a Hf(0001)/Ba3MgNb2O9(0001) Schottky contact was studied in r2SCAN+rVV10 with HSE06 band edges (remark: this method failed a lab check: a barrier's change between two metals on one substrate), where its electron Schottky barrier equals 0.20 eV and its hole Schottky barrier equals 4.06 eV. Within r2SCAN with HSE06 band edges, Ni3Sb on 3C-SiC(001) (remark: this method failed its lab check) is found to have an electron Schottky barrier of 0.86 eV and a hole Schottky barrier of 1.36 eV. Within r2SCAN+rVV10 with HSE06 band edges, P-3m1 PtSe2(0001) on Pm-3m Ca3PN(110) (remark: this method failed a lab check: a barrier's change between two metals on one substrate) is found to have an electron Schottky barrier of 1.65 eV and a hole Schottky barrier of -0.03 eV. Within r2SCAN+rVV10 with HSE06 band edges, W(110) on top of baddeleyite-structured HfO2(111) is found to have an electron Schottky barrier of 1.82 eV.